Within LDA, Al11NiTa4 [C222] (-2% biaxial strain in the (001) plane) is found to have an electronic DOS in a window of about ±0.4 eV centered on the Fermi energy of 0.376 states/eV per atom, a total energy per atom referenced to zero strain of 14.71 meV atom⁻¹ and an average in-plane normal stress (+ tensile, − compressive) of -8.066 GPa. Within GGA-PBEsol, PdMgTe4 [P21/c] (-1% biaxial strain in the (010) plane) is found to have an electronic DOS in a window of about ±0.4 eV centered on the Fermi energy of 0.454 states/eV per atom, a total energy per atom referenced to zero strain of 1.204 meV atom⁻¹ and an average in-plane normal stress (+ tensile, − compressive) of -0.761 GPa. Re2W2SSe7 [Pm] (+3.6% uniaxial strain along [100]) was studied in LDA, where its electronic DOS in a window of about ±0.4 eV centered on the Fermi energy equals 0.383 states/eV per atom. Within GGA-PBE, Pt3Si7 [Im-3m] is found to have an electronic DOS in a window of about ±0.4 eV centered on the Fermi energy of 0.312 states/eV per atom.